Simulation summary

Within rev-vdW-DF2//r²SCAN+rVV10, the reaction Ga(C2H5)2* → GaC2H5* + H* + C2H4(g) (β-hydride elimination; the group's β H atom goes to a surface In atom that is bonded to its site) at two bonded surface atoms (In-H and As-Ga(C2H5)2) on otherwise uncovered (110) surface of InAs (surface supercell of 1.57 nm²) (remark: not checked against measurements) is found to have a reaction energy (to the separated products) of 1.42 eV, a reaction energy (to the adsorbed products, before desorption) of 0.97 eV and a desorption energy of the gaseous product of 0.45 eV.